Calculated properties

Cu2O(100) with 5.6 bridging OH per nm² (a model of copper's native oxide), reaction Ru(EtCp)2 → C14H17Ru* + H* (by C-H scission, and then H2O leaves to the gas; Ru(EtCp)2 = bis(ethylcyclopentadienyl)ruthenium) at a full inhibitor layer of aniline (bound by aniline + OH* → C6H6N* + H2O; 4.2 per nm²), less one molecule per cell,, 1.43 nm² cell
functional: r2SCAN+rVV10
remark: not checked against measurements; an unconfirmed saddle
saddle-point energy relative to the isolated reactants: 0.61 eV
activation energy from the adsorbed state: 1.42 eV
ΔE‡ shift of the TS level by the inhibitor (inhibited − uninhibited, best site on each): 0.10 eV

bare C54-TiSi2(001), reaction SiMe3(NMe2) → C5H14NSi* + H* (by C-H scission; SiMe3(NMe2) = (dimethylamino)trimethylsilane), 1.57 nm² cell
functional: optB88-vdW//r2SCAN+rVV10
remark: r2SCAN+rVV10 missed its lab check on barriers; the slab has a lower form
saddle-point energy relative to the isolated reactants: -0.24 eV

hydrogenated amorphous silicon (a-Si:H) containing 10% hydrogen (H<sub>12</sub>Si<sub>108</sub> supercell), reaction Si-Si + H2 → Si-H + H-Si of one molecule with one Si-Si bond, at one 2.43 Å bond picked for a low product, with the attacked Si bonded to 4 Si, and the leaving Si to 4 Si at angles of 62°, 91° and 119° to the bond
functional: r2SCAN+rVV10
remark: barely checked against measurements; a learned potential made the glass; some cells of the glass have a lower form; probably about 0.2 eV too low, to judge by coupled cluster on molecules; the highest of 2 saddles; a higher saddle may lie on the way
barrier height ΔE‡ relative to the infinitely separated molecule and glass: 1.36 eV

amorphous SiO2 with 4.1 OH per nm², reaction O-H* + HfCp(NMe2)3 → O-Hf(C5H5)(NMe2)2* + HNMe2 (HfCp(NMe2)3 = (cyclopentadienyl)tris(dimethylamido)hafnium) at a full inhibitor layer of benzotriazole (bound by benzotriazole + OH* → C6H4N3* + H2O; 2.1 per nm²), less one molecule per cell,, 1.45 nm² cell
functional: ωB97M-V//r2SCAN+rVV10
remark: not checked against measurements; from a constrained structure, not a true saddle; one patch of a glass that a learned potential made; the reference layer relaxed to a lower form; the slab has a lower form
saddle-point energy relative to the isolated reactants: -1.06 eV
ΔE‡ shift of the TS level by the inhibitor (inhibited − uninhibited, best site on each): 0.65 eV

bare Mo(110), reaction Mo(PhEt)2 → C16H19Mo* + H* (by C-H scission; Mo(PhEt)2 = bis(ethylbenzene)molybdenum) at a full inhibitor layer of acetic acid (bound by AcOH → C2H3O* + O* + ½ H2; 3.9 per nm²), less one molecule per cell,, 1.54 nm² cell
functional: r2SCAN+rVV10
remark: not checked against measurements; an unconfirmed saddle; the inhibitors move aside, over an unknown barrier
saddle-point energy relative to the isolated reactants: -1.17 eV
ΔE‡ shift of the TS level by the inhibitor (inhibited − uninhibited, best site on each): 2.36 eV

non-crystalline HfO<sub>2</sub> with 6.7 surface OH groups per square nanometer, reaction [C6H5S]* + HfCp(NMe2)3 → NMe2* + [C6H5S]Hf(C5H5)(NMe2)2 (HfCp(NMe2)3 = (cyclopentadienyl)tris(dimethylamido)hafnium) at a full inhibitor layer of benzenethiol (bound by PhSH + OH* → C6H5S* + H2O; 4.2 per nm²), 1.19 nm² cell
functional: rev-vdW-DF2//r2SCAN+rVV10
remark: not checked against measurements; a higher saddle may lie on the way; from a constrained structure, not a true saddle; one patch of a glass that a learned potential made
saddle-point energy relative to the isolated reactants: 2.88 eV
activation energy from the adsorbed state: 3.62 eV

bare Cu(111), reaction MoCl5 → MoCl5* (between the inhibitors) at a full inhibitor layer of butanethiol (bound by BuSH → C4H9S* + ½ H2; 6.1 per nm²), less one molecule per cell,, 1.48 nm² cell
functional: optB88-vdW//r2SCAN+rVV10
remark: not checked against measurements; the top may be a constrained point on the way into the layer
saddle-point energy relative to the isolated reactants: -1.14 eV

hydrogenated a-SiCN containing 39 atom % H (Si<sub>36</sub>N<sub>22</sub>C<sub>28</sub>H<sub>54</sub> supercell), reaction Si-C + H2 → Si-H + H-C of one molecule with one Si-C bond, at one 1.92 Å bond picked as typical, with the attacked Si bonded to 2 N and 2 C, and the leaving C to 4 Si at angles of 98°, 106° and 108° to the bond
functional: PBE0-D3(BJ) on r2SCAN+rVV10 geometries
remark: barely checked against measurements; the glass is a bond-switching model; other bonds change too; probably about 0.2 eV too low, to judge by coupled cluster on molecules
barrier height ΔE‡ relative to the infinitely separated molecule and glass: 3.36 eV
activation barrier ΔE‡ referenced to the molecule's most stable precursor state at the bond: 3.49 eV

As<sub>2</sub>Se<sub>3</sub> (amorphous), reaction As-Se + H2O → As-OH + H-Se of one molecule with one As-Se bond, at one 2.5 Å bond picked as typical, with the attacked As bonded to 3 Se, and the leaving Se to 2 As at an angle of 88° to the bond
functional: PBE0-D3(BJ) on r2SCAN+rVV10 geometries
remark: barely checked against measurements; a learned potential made the glass; probably about 0.2 eV too low, to judge by coupled cluster on molecules; the attacked bond doesn't fully break
barrier height ΔE‡ relative to the infinitely separated molecule and glass: 1.43 eV
activation barrier ΔE‡ referenced to the molecule's most stable precursor state at the bond: 1.34 eV

pristine W(110), reaction HfCp(NMe2)3 → C11H22HfN3* + H* (by C-H scission; HfCp(NMe2)3 = (cyclopentadienyl)tris(dimethylamido)hafnium) at a full inhibitor layer of thiophene (bound by thiophene → C4H4S*; 2.7 per nm²), less one molecule per cell,, 1.48 nm² cell
functional: optB88-vdW//r2SCAN+rVV10
remark: not checked against measurements; from a constrained structure, not a true saddle; its electronic state is in doubt; the true top may be higher
saddle-point energy relative to the isolated reactants: -0.98 eV
activation energy from the adsorbed state: 0.16 eV
ΔE‡ shift of the TS level by the inhibitor (inhibited − uninhibited, best site on each): 1.54 eV

non-crystalline Al<sub>2</sub>O<sub>3</sub> with 7.2 surface OH groups per square nanometer, reaction [C5H7O2]* + Ru(EtCp)2 → EtCp* + [C5H7O2]Ru(EtCp)* (Ru(EtCp)2 = bis(ethylcyclopentadienyl)ruthenium) at a full inhibitor layer of acetylacetone (enol) (bound by Hacac + OH* → C5H7O2* + H2O; 3.6 per nm²), less one molecule per cell,, 1.11 nm² cell
functional: optB88-vdW//r2SCAN+rVV10
remark: not checked against measurements; from a constrained structure, not a true saddle; one patch of a glass that a learned potential made; the slab has a lower form
saddle-point energy relative to the isolated reactants: 5.10 eV
activation energy from the adsorbed state: 6.05 eV

amorphous Si3N4 with 4.3 NH2 and 4.3 NH per nm², reaction [C2H3O2]* + Ru(EtCp)(dmpd) → dmpd* + [C2H3O2]Ru(EtCp) (Ru(EtCp)(dmpd) = (2,4-dimethylpentadienyl)(ethylcyclopentadienyl)ruthenium) at a full inhibitor layer of acetic acid (bound by AcOH + NH2* → C2H3O2* + NH3; 4.3 per nm²), 1.16 nm² cell
functional: HSE06-D3(BJ)//r2SCAN+rVV10
remark: not checked against measurements; from a constrained structure, not a true saddle; its edge-sharing tetrahedra may be unusually reactive; one patch of a glass that a learned potential made; the slab has a lower form
saddle-point energy relative to the isolated reactants: 4.86 eV
activation energy from the adsorbed state: 5.86 eV